Simulation summary

compound, space group, case, theory, result
CsCuPdF5 (cesium copper palladium fluoride), Imma, -, DFT-HSE06, calculated least direct gap 2.62 eV
Na3GaP2 (sodium gallium phosphide), Ibam, -, DFT-r2SCAN, hole mass (along c) 0.57 m_e; hole mass (along b) 1.8 m_e; hole mass (along a) 3.7 m_e
CsSiB3O7, Pna2_1, -, DFT-r2SCAN, mean Bader basin volume (Cs) 37.4 Å³; mean Bader basin volume (Si) 2.7 Å³; mean Bader basin volume (B) 1.4 Å³; mean Bader basin volume (O) 16.6 Å³
La-Ag-In compound La2Ag15In2, R-3m, -, DFT-r2SCAN, resistivity times mean free path along worst axis 17.2 ×10⁻¹⁶ Ω m²
SrCo6O11 (strontium cobalt oxide), P6_3/mmc, -, r²SCAN+U, field gradient Vzz (Sr) -3.90 ×10²¹ V/m²; field gradient's asymmetry (Sr) 0.03; quadrupole coupling size (Sr) 28.7 MHz; highest NQR line (Sr) 4.79 MHz
BaCu4Sb2 (barium copper antimonide), R-3m, 121Sb Mössbauer parameters, DFT-r2SCAN, isomer shift against InSb (Sb) 1.47 mm/s; quadrupole coupling (Sb) 0.74 mm/s; field gradient Vzz (Sb) -1.68 ×10²¹ V/m²; field gradient's asymmetry (Sb) 0.00
Na3MgMn2O6, P1, -, r²SCAN+U, hole mass (at 21° from the normal to the ac plane) 8.5 m_e; hole mass (at 23° from [10−1]) 17 m_e; hole mass (at 15° from [111]) 47 m_e
Sc-Co-Pd-Sn compound ScCoPdSn, F-43m, -, DFT-r2SCAN, states at Fermi level with spin-orbit coupling 0.39 per eV per atom